When TiSnPb2O6 (P4/mmm, tetragonal) (under an applied pressure of 3 GPa) is calculated with DFT-PBEsol, the cell volume per atom is 12.6 Å³/atom.